We ran r2SCAN+D3(BJ) on a neutral Mg-on-Sr antisite (next to 12 Ag, 3 Mg and 1 Sr) in Ag8MgSr3 (Cm, #8) (pure-element reservoirs, 36-atom supercell) (remark: doubtful: it includes the strain energy of another functional's geometry) and found that its defect formation energy is 0.56 eV. When Au on the Co site (site 5 of 6) in Co11Ir3 (P-6m2, #187) (doped with 2.27% gold) is calculated with PBEsol (remark: doubtful: differences from other cells or methods may come from unequal k-meshes, smearings or other settings), the net spin moment of the cell is 70.14 μB. We ran TASK on the (100) surface plane of ordered Ga0.4Al0.6P (C2, #5) (4.3-Å-thick slab) and found that its calculated smallest direct gap is 1.742 eV. When the (001) surface plane of TiK2Br4I2 (C2/m, #12) (12.5-Å-thick slab) is calculated with TPSS, the electron affinity is 4.64 eV. When TiWO4 (P21212, #18) is calculated with PBEsol (remark: without LO-TO splitting), the top optical phonon is 691 cm⁻¹. When Se on the Te site in Na3TeH (P63/mmc, #194) (1/6 substitution) is calculated with HSE06 (remark: doubtful: it includes the strain energy of another functional's geometry), the substitution energy is -0.08 eV. We ran r2SCAN on Pd substituting for Rh in MgRh2Pt (P4/mmm) (1 in 16) and found that its density of states within about 0.4 eV of the Fermi level is 0.756 states/eV per atom. When Al on the Zn site in Zn2Ni2Ca3Sb4 (P-3m1, #164) (1/6 substitution) is calculated with HSE06, the substitution energy is -0.39 eV. We ran DD-r2SCANH on a neutral native Ge interstitial in ordered Sn0.5Ge0.5Se2 (Pc, #7) (cell size N_atoms = 36) and found that its calculated widest gap near the Fermi level is 2.215 eV and its calculated gap between filled and empty levels is 2.215 eV. When a sheet of CoTeBr (C2/m) (2 layers) is calculated with LDA, the calculated smallest direct gap is 0.460 eV. We ran vdW-DF2 on a neutral Pd-on-Hf antisite (6-fold site) in In2ZnPdPt2Hf3 (Cm, #8) (pure-element reservoirs, 27-atom supercell) (remark: doubtful: it includes the strain energy of another functional's geometry) and found that its defect formation energy is 0.69 eV. We ran HSE06 on Pb substituting for Na in RbNa2AuO2 (Pnnm) (1 in 16) and found that its calculated widest gap near the Fermi level is 1.776 eV, its calculated gap between filled and empty levels is 1.025 eV, its net spin moment of the cell is 1 μB and its largest spin moment on one atom is 0.215 μB. We ran LDA on Sn2Ag5Au5 (C2/m, #12) and found that its density of states within about 0.4 eV of the Fermi level is 0.292 states/eV per atom. We ran LDA on a two-dimensional (2D) nanosheet of ordered W0.5Mo0.5S0.5Se1.5 (Pm, #6) (2 ML) (remark: doubtful) and found that its electron affinity is 4.58 eV. When the (11-20) surface plane of In2CuNiPd (P3m1, #156) (4.3-Å-thick slab) is calculated with r2SCAN (remark: doubtful), the density of states within about 0.2 eV of the Fermi level is 0.616 states/eV per atom. When TiRb2Br6 (Fm-3m, #225) is calculated with TASK, the calculated band gap is 2.19 eV. When a thin (100)-oriented layer of FeRuTi6 (approximately 11 Å in thickness, {110}-oriented with respect to the parent tetragonal axes) is calculated with AM05, the density of states within about 0.2 eV of the Fermi level is 1.136 states/eV per atom. When ordered Hf0.5Zr0.5TiAs (I4mm, #107) is calculated with PET-OMAD-S (machine-learned potential), the elastic constant C44 is 59.17 GPa, the Poisson's ratio (Hill average) is 0.303, the longitudinal speed of sound in a polycrystal is 4.989 km/s, the transverse speed of sound in a polycrystal is 2.654 km/s and the elastic Debye temperature is 343.2 K. We ran PBEsol on a neutral I vacancy in a sheet of CoTeI (cell size N_atoms = 36) and found that its net spin moment of the cell is 1 μB and its largest spin moment on one atom is 0.227 μB. When Ga5Sc4Ca (P4/mmm, #123) is calculated with r2SCAN-L (remark: doubtful: it includes the strain energy of another functional's geometry), the energy of formation is -0.56 eV per atom. When the (100) surface plane of In3Pd4Hf (I4/mmm, #139) (6.9-Å-thick slab) is calculated with SevenNet-0 (machine-learned potential), the surface energy is 0.85 J/m². When ordered ZrW0.5Mo0.5S4 (Pm, #6) is calculated with SOGGA11, the density of states within about 0.4 eV of the Fermi level is 0.539 states/eV per atom. We ran HSE06 on a neutral Pt-on-Y antisite in BiPt2Y2 (P4/mbm, #127) (cell size N_atoms = 30) and found that its density of states within about 0.4 eV of the Fermi level is 0.360 states/eV per atom. When Bi on the Zn site (site 1 of 3) in ordered Mg0.125Cd0.125Zn0.75S (P-42m, #111) (1/12 substitution) is calculated with PBEsol, the substitution energy is 3.16 eV. When Bi substituting for Ca in CaWO4 (I41/a) (1 in 8) is calculated with GAM, the calculated widest gap near the Fermi level is 3.675 eV and the calculated gap between filled and empty levels is 0.000 eV. We ran r2SCAN on Pd5NbSi (Cmmm, #65) and found that its density of states within about 0.4 eV of the Fermi level is 0.751 states/eV per atom. We ran PBEsol on the (010) surface plane of AgOF (C2/m, #12) (9.6-Å-thick slab) and found that its surface energy is 0.09 J/m². When Ru substituting for Ir (next to 3 Al and 6 Th) in ThIrAl (P31m) (1 in 9) is calculated with r2SCAN, the lattice constant a is 7.170 Å, the lattice constant c is 4.163 Å, the mean distance from the doped site to its 9 nearest neighbours is 2.935 Å and the change in volume per atom is -0.285 %. When Si4C (I41/amd) is calculated with PBEsol, the density of states within about 0.4 eV of the Fermi level is 0.139 states/eV per atom. When Fe on the Cu site (14-fold site) in Al6Cu2RuW (C2, #5) (1/6 substitution) is calculated with r2SCAN, the lattice constant a is 4.267 Å, the lattice constant b is 15.04 Å, the lattice constant c is 4.339 Å, the mean distance from the doped site to its 14 nearest neighbours is 2.773 Å and the change in volume per atom is -0.457 %. We ran HSE06 on the (11-20) surface plane of VCrCsCl6 (P312, #149) (12.4-Å-thick slab) and found that its surface energy is 0.23 J/m². When a neutral O vacancy (site 6 of 6) in Sr2H3B5O11 (C2, #5) (pure-element reservoirs, 42-atom supercell) is calculated with HSE06, the defect formation energy is 6.40 eV.